DFT results

Task: estimate the r2SCAN result for a single F atom inserted into amorphous Ti47N33O20 (averaged over the simulated samples) (remark: not checked against measurements; a site's energy may be too low, if the glass itself settled; a most stable site has a host atom moved to another place, and a lower one may have been missed; the glass itself settled at a site, which makes this unsure; a cell of the glass isn't fully settled; a learned potential made the glass).
Answer: zero-point shift in the most-stable-site solution energy relative to F2(g) 0.02 eV

Q: What does r2SCAN give for a single Br atom inserted into amorphous Ti42Si8N50 (averaged over the simulated samples) (remark: not checked against measurements; the glass itself settled at a site, which makes this unsure; a most stable site has a host atom moved to another place, and a lower one may have been missed; a cell of the glass isn't fully settled; a site's energy may be too low, if the glass itself settled; a learned potential made the glass)?
A: The zero-point shift in the most-stable-site solution energy relative to Br2(g) is 0.02 eV.